Within HSE06 ΔSCF on r²SCAN+rVV10 geometries, a surface Hf atom (bonded to 6 O, and to N of the adsorbate; 1.8 Å below the adsorbate-free surface's top heavy atom) beside intact adsorbed SiH3(NEt2) on hydroxylated m-HfO2(-111) slab with 2.3 singly coordinated and 2.3 bridge-bonded OH groups per nm² of surface (coverage 0.76 per nm²) (remark: its lab check passed, but had no case like this; its calibration, in a metal, may not carry over; less sure for a transition metal in a compound) is found to have a Hf 4f7/2 BE (vs. E_vac of the adsorbate-free surface, one-point calibration to experiment) of 21.41 eV.